PtTe2Br6 (#2) / r2SCAN+rVV10 / mass density: 5.40 g cm⁻³ / E_hull (compound itself excluded from the hull): 26 meV per atom / atomisation energy per atom: 2.60 eV per atom
AlRb6Sb3 (#11) / r2SCAN+rVV10 / bulk modulus: 16 GPa